With SevenNet-l3i5 (machine-learned potential), we obtain for Hg2Cd2S3Te (space group No. 8) a formation energy of -0.3 eV/atom.